Computed values

cubic Ni₃Si(100)/cubic SnTe(100) interface by r²SCAN+rVV10 -> shortest interatomic distance across the interface 2.48 Å, interface dipole Δ 0.815 eV